Calculated properties

## hexagonal Ba<sub>2</sub>AlSi<sub>3</sub> in No. 187
isotropic Eliashberg theory in PBEsol results
superconducting temperature by isotropic Eliashberg theory: 6.7 K

## hexagonal AcMg<sub>2</sub> in No. 194
isotropic Eliashberg theory in PBEsol results
superconducting temperature by isotropic Eliashberg theory: 4.1 K

## CuTlInGa3 in P4/nmm
isotropic Eliashberg theory in r2SCAN results
superconducting temperature by isotropic Eliashberg theory: 2.9 K

## tetragonal La<sub>2</sub>Ru<sub>4</sub>BP<sub>3</sub> in No. 99
isotropic Eliashberg theory in r2SCAN results
superconducting temperature by isotropic Eliashberg theory: 1.3 K

## tetragonal La<sub>2</sub>YbTh in No. 123
isotropic Eliashberg theory in PBEsol results
superconducting temperature by isotropic Eliashberg theory: 3.6 K

## cubic RaSr<sub>2</sub>Ca in No. 225
isotropic Eliashberg theory in PBEsol results
superconducting temperature by isotropic Eliashberg theory: 0.0 K

## tetragonal YCo<sub>2</sub>BeSi in No. 123
isotropic Eliashberg theory in PBEsol results
superconducting temperature by isotropic Eliashberg theory: 0.0 K

## orthorhombic Nb<sub>2</sub>Be<sub>3</sub> in No. 43
isotropic Eliashberg theory in PBEsol results
superconducting temperature by isotropic Eliashberg theory: 2.2 K